formula  symmetry  functional  result
triclinic Y₂MoO₃(SeO₃)₃  P1̄, no. 2  Boltzmann equation in r2SCAN  fraction of the phonon thermal conductivity carried by interband tunneling at 300 K (r2SCAN BTE) 9 %; average lattice thermal conductivity at 300 K from the Boltzmann transport equation with r2SCAN 3.81 W/(m·K); maximum-to-minimum directional phonon thermal conductivity ratio at 300 K from the r²SCAN functional 1.9; r2SCAN phonon thermal conductivity κph in the direction of poorest heat conduction at 300 K 2.67 W/(m·K); mean relative phonon linewidth at 300 K (r2SCAN) 1.5 %
CoSb2-type RhP₂  -  Boltzmann equation in r2SCAN  fraction of the phonon thermal conductivity carried by interband tunneling at 300 K (r2SCAN BTE) 0.0 %; average lattice thermal conductivity at 300 K from the Boltzmann transport equation with r2SCAN 43.48 W/(m·K)
tetragonal SrLa₂S₂F₄  I4/mmm, no. 139  Boltzmann equation in r2SCAN  fraction of the phonon thermal conductivity carried by interband tunneling at 300 K (r2SCAN BTE) 9 %; κl,avg at T = 300 K (r²SCAN) 3.77 W/(m·K); r2SCAN Boltzmann-transport lattice thermal conductivity anisotropy (highest/lowest direction) at 300 K 1.26; κ_lat along the lowest-conductivity axis (T = 300 K, BTE, r²SCAN) 3.21 W/(m·K); ⟨Γ/ω⟩ (phonon BTE, r2SCAN, 300 K) 4.1 %
PrVO4  I41/amd  Boltzmann equation in r2SCAN  fraction of the phonon thermal conductivity carried by interband tunneling at 300 K (r2SCAN BTE) 3 %; κl,avg at T = 300 K (r²SCAN) 9.3 W/(m·K); r2SCAN Boltzmann-transport lattice thermal conductivity anisotropy (highest/lowest direction) at 300 K 1.36; κ_lat along the lowest-conductivity axis (T = 300 K, BTE, r²SCAN) 8.30 W/(m·K); ⟨Γ/ω⟩ (phonon BTE, r2SCAN, 300 K) 1.9 %
marcasite FeTe₂  -  r2SCAN  fraction of the phonon thermal conductivity carried by interband tunneling at 300 K (r2SCAN BTE) 0.0 %; r2SCAN Boltzmann-transport lattice thermal conductivity anisotropy (highest/lowest direction) at 300 K 1.11; κ_lat along the lowest-conductivity axis (T = 300 K, BTE, r²SCAN) 17.52 W/(m·K); ⟨Γ/ω⟩ (phonon BTE, r2SCAN, 300 K) 0.4 %; phonon thermal conductivity κph in the direction where it is highest, from the Boltzmann equation with r2SCAN at 300 K 19.40 W/(m·K); phonon mean-free-path at a normalised accumulated thermal conductivity of 0.5 at 300 K (Peierls–Boltzmann equation, r²SCAN) 90.1 nm
rhombohedral Zn₃ScGaO₆  R3m, no. 160  Boltzmann equation in r2SCAN  fraction of the phonon thermal conductivity carried by interband tunneling at 300 K (r2SCAN BTE) 2 %; average lattice thermal conductivity at 300 K from the Boltzmann transport equation with r2SCAN 18.97 W/(m·K); r2SCAN Boltzmann-transport lattice thermal conductivity anisotropy (highest/lowest direction) at 300 K 2.44; κ_lat along the lowest-conductivity axis (T = 300 K, BTE, r²SCAN) 9.69 W/(m·K); ⟨Γ/ω⟩ (phonon BTE, r2SCAN, 300 K) 1.4 %; r2SCAN lattice thermal conductivity at 300 K for a grain size of 20 nm 6.1 W/(m·K)
orthorhombic BaVN₂  Cmce, no. 64  Boltzmann equation in r2SCAN  fraction of the phonon thermal conductivity carried by interband tunneling at 300 K (r2SCAN BTE) 7 %; average lattice thermal conductivity at 300 K from the Boltzmann transport equation with r2SCAN 3.43 W/(m·K)
monoclinic KInGe₂O₆  C2/c, no. 15  r2SCAN  fraction of the phonon thermal conductivity carried by interband tunneling at 300 K (r2SCAN BTE) 7 %; r2SCAN Boltzmann-transport lattice thermal conductivity anisotropy (highest/lowest direction) at 300 K 1.20; κ_lat along the lowest-conductivity axis (T = 300 K, BTE, r²SCAN) 4.80 W/(m·K); ⟨Γ/ω⟩ (phonon BTE, r2SCAN, 300 K) 1.8 %; phonon thermal conductivity κph in the direction where it is highest, from the Boltzmann equation with r2SCAN at 300 K 5.76 W/(m·K); phonon mean-free-path at a normalised accumulated thermal conductivity of 0.5 at 300 K (Peierls–Boltzmann equation, r²SCAN) 38.5 nm
hexagonal ErInO₃  -  Boltzmann equation in r2SCAN  fraction of the phonon thermal conductivity carried by interband tunneling at 300 K (r2SCAN BTE) 5 %; κl,avg at T = 300 K (r²SCAN) 10.6 W/(m·K); r2SCAN Boltzmann-transport lattice thermal conductivity anisotropy (highest/lowest direction) at 300 K 1.15; κ_lat along the lowest-conductivity axis (T = 300 K, BTE, r²SCAN) 10.11 W/(m·K); mean relative phonon linewidth at 300 K (r2SCAN) 1.9 %
wolframite InTaO₄  -  Boltzmann equation in r2SCAN  fraction of the phonon thermal conductivity carried by interband tunneling at 300 K (r2SCAN BTE) 3 %; κl,avg at T = 300 K (r²SCAN) 12.7 W/(m·K); r2SCAN Boltzmann-transport lattice thermal conductivity anisotropy (highest/lowest direction) at 300 K 1.69; κ_lat along the lowest-conductivity axis (T = 300 K, BTE, r²SCAN) 9.51 W/(m·K); ⟨Γ/ω⟩ (phonon BTE, r2SCAN, 300 K) 1.4 %
anosovite-type Ta₃N₅  -  r2SCAN  fraction of the phonon thermal conductivity carried by interband tunneling at 300 K (r2SCAN BTE) 3 %; r2SCAN Boltzmann-transport lattice thermal conductivity anisotropy (highest/lowest direction) at 300 K 1.50; κ_lat along the lowest-conductivity axis (T = 300 K, BTE, r²SCAN) 10.98 W/(m·K); ⟨Γ/ω⟩ (phonon BTE, r2SCAN, 300 K) 1.9 %; phonon thermal conductivity κph in the direction where it is highest, from the Boltzmann equation with r2SCAN at 300 K 16.51 W/(m·K); phonon mean-free-path at a normalised accumulated thermal conductivity of 0.5 at 300 K (Peierls–Boltzmann equation, r²SCAN) 78.5 nm
orthorhombic CeThN₂Te  Cmmm, no. 65  r2SCAN  fraction of the phonon thermal conductivity carried by interband tunneling at 300 K (r2SCAN BTE) 3 %; maximum-to-minimum directional phonon thermal conductivity ratio at 300 K from the r²SCAN functional 3.1; r2SCAN phonon thermal conductivity κph in the direction of poorest heat conduction at 300 K 2.71 W/(m·K); mean relative phonon linewidth at 300 K (r2SCAN) 1.2 %; phonon thermal conductivity κph in the direction where it is highest, from the Boltzmann equation with r2SCAN at 300 K 8.32 W/(m·K); phonon mean-free-path at a normalised accumulated thermal conductivity of 0.5 at 300 K (Peierls–Boltzmann equation, r²SCAN) 16.7 nm
Ba2CaUO6  P21/c  Boltzmann equation in r2SCAN  fraction of the phonon thermal conductivity carried by interband tunneling at 300 K (r2SCAN BTE) 24 %; average lattice thermal conductivity at 300 K from the Boltzmann transport equation with r2SCAN 1.53 W/(m·K)
LiBaF3  Pm-3m  r2SCAN  fraction of the phonon thermal conductivity carried by interband tunneling at 300 K (r2SCAN BTE) 10 %; r2SCAN Boltzmann-transport lattice thermal conductivity anisotropy (highest/lowest direction) at 300 K 1.00; κ_lat along the lowest-conductivity axis (T = 300 K, BTE, r²SCAN) 3.23 W/(m·K); ⟨Γ/ω⟩ (phonon BTE, r2SCAN, 300 K) 4.9 %; phonon thermal conductivity κph in the direction where it is highest, from the Boltzmann equation with r2SCAN at 300 K 3.23 W/(m·K); phonon mean-free-path at a normalised accumulated thermal conductivity of 0.5 at 300 K (Peierls–Boltzmann equation, r²SCAN) 5.4 nm
skutterudite IrAs₃  -  r2SCAN  fraction of the phonon thermal conductivity carried by interband tunneling at 300 K (r2SCAN BTE) 1 %; r2SCAN Boltzmann-transport lattice thermal conductivity anisotropy (highest/lowest direction) at 300 K 1.00; κ_lat along the lowest-conductivity axis (T = 300 K, BTE, r²SCAN) 24.69 W/(m·K); ⟨Γ/ω⟩ (phonon BTE, r2SCAN, 300 K) 0.2 %; phonon thermal conductivity κph in the direction where it is highest, from the Boltzmann equation with r2SCAN at 300 K 24.69 W/(m·K); phonon mean-free-path at a normalised accumulated thermal conductivity of 0.5 at 300 K (Peierls–Boltzmann equation, r²SCAN) 192.3 nm
monoclinic Li₄CrO₅  C2/c, no. 15  Boltzmann equation in r2SCAN  fraction of the phonon thermal conductivity carried by interband tunneling at 300 K (r2SCAN BTE) 8 %; κl,avg at T = 300 K (r²SCAN) 7.6 W/(m·K); r2SCAN Boltzmann-transport lattice thermal conductivity anisotropy (highest/lowest direction) at 300 K 2.15; κ_lat along the lowest-conductivity axis (T = 300 K, BTE, r²SCAN) 5.43 W/(m·K); ⟨Γ/ω⟩ (phonon BTE, r2SCAN, 300 K) 2.7 %
Hg2GeS4  Pmn21  r2SCAN  fraction of the phonon thermal conductivity carried by interband tunneling at 300 K (r2SCAN BTE) 19 %; r2SCAN Boltzmann-transport lattice thermal conductivity anisotropy (highest/lowest direction) at 300 K 1.05; κ_lat along the lowest-conductivity axis (T = 300 K, BTE, r²SCAN) 0.56 W/(m·K); ⟨Γ/ω⟩ (phonon BTE, r2SCAN, 300 K) 5.6 %; phonon thermal conductivity κph in the direction where it is highest, from the Boltzmann equation with r2SCAN at 300 K 0.59 W/(m·K); phonon mean-free-path at a normalised accumulated thermal conductivity of 0.5 at 300 K (Peierls–Boltzmann equation, r²SCAN) 35.6 nm
orthorhombic LuCo₃O₆  Pnma, no. 62  Boltzmann equation in r2SCAN  fraction of the phonon thermal conductivity carried by interband tunneling at 300 K (r2SCAN BTE) 6 %; ⟨Γ/ω⟩ (phonon BTE, r2SCAN, 300 K) 0.7 %
TiSnO4  P2/c  r2SCAN  fraction of the phonon thermal conductivity carried by interband tunneling at 300 K (r2SCAN BTE) 4 %; r2SCAN Boltzmann-transport lattice thermal conductivity anisotropy (highest/lowest direction) at 300 K 1.53; κ_lat along the lowest-conductivity axis (T = 300 K, BTE, r²SCAN) 9.25 W/(m·K); ⟨Γ/ω⟩ (phonon BTE, r2SCAN, 300 K) 1.7 %; phonon thermal conductivity κph in the direction where it is highest, from the Boltzmann equation with r2SCAN at 300 K 14.11 W/(m·K); phonon mean-free-path at a normalised accumulated thermal conductivity of 0.5 at 300 K (Peierls–Boltzmann equation, r²SCAN) 58.7 nm
orthorhombic La₂NBr₂F  Ibam, no. 72  Boltzmann equation in r2SCAN  fraction of the phonon thermal conductivity carried by interband tunneling at 300 K (r2SCAN BTE) 7 %; κl,avg at T = 300 K (r²SCAN) 2.53 W/(m·K); r2SCAN Boltzmann-transport lattice thermal conductivity anisotropy (highest/lowest direction) at 300 K 4.40; κ_lat along the lowest-conductivity axis (T = 300 K, BTE, r²SCAN) 0.97 W/(m·K); ⟨Γ/ω⟩ (phonon BTE, r2SCAN, 300 K) 2.1 %
tetragonal PdS  -  r2SCAN  fraction of the phonon thermal conductivity carried by interband tunneling at 300 K (r2SCAN BTE) 1 %; r2SCAN Boltzmann-transport lattice thermal conductivity anisotropy (highest/lowest direction) at 300 K 1.32; κ_lat along the lowest-conductivity axis (T = 300 K, BTE, r²SCAN) 18.01 W/(m·K); ⟨Γ/ω⟩ (phonon BTE, r2SCAN, 300 K) 0.3 %; phonon thermal conductivity κph in the direction where it is highest, from the Boltzmann equation with r2SCAN at 300 K 23.80 W/(m·K); phonon mean-free-path at a normalised accumulated thermal conductivity of 0.5 at 300 K (Peierls–Boltzmann equation, r²SCAN) 150.1 nm
Na5YO4  Immm  Boltzmann equation in r2SCAN  fraction of the phonon thermal conductivity carried by interband tunneling at 300 K (r2SCAN BTE) 9 %; average lattice thermal conductivity at 300 K from the Boltzmann transport equation with r2SCAN 4.64 W/(m·K); r2SCAN Boltzmann-transport lattice thermal conductivity anisotropy (highest/lowest direction) at 300 K 2.08; κ_lat along the lowest-conductivity axis (T = 300 K, BTE, r²SCAN) 3.36 W/(m·K); ⟨Γ/ω⟩ (phonon BTE, r2SCAN, 300 K) 3.4 %; r2SCAN lattice thermal conductivity at 300 K for a grain size of 20 nm 2.5 W/(m·K)
orthorhombic CaAlO(BO₃)  Ccc2, no. 37  Boltzmann equation in r2SCAN  fraction of the phonon thermal conductivity carried by interband tunneling at 300 K (r2SCAN BTE) 13 %; average lattice thermal conductivity at 300 K from the Boltzmann transport equation with r2SCAN 3.77 W/(m·K); maximum-to-minimum directional phonon thermal conductivity ratio at 300 K from the r²SCAN functional 1.6; r2SCAN phonon thermal conductivity κph in the direction of poorest heat conduction at 300 K 2.85 W/(m·K); mean relative phonon linewidth at 300 K (r2SCAN) 2.1 %
Li3WO3N  Pmn21  Boltzmann equation in r2SCAN  fraction of the phonon thermal conductivity carried by interband tunneling at 300 K (r2SCAN BTE) 3 %; κl,avg at T = 300 K (r²SCAN) 12.7 W/(m·K); r2SCAN Boltzmann-transport lattice thermal conductivity anisotropy (highest/lowest direction) at 300 K 1.63; κ_lat along the lowest-conductivity axis (T = 300 K, BTE, r²SCAN) 9.98 W/(m·K); ⟨Γ/ω⟩ (phonon BTE, r2SCAN, 300 K) 1.5 %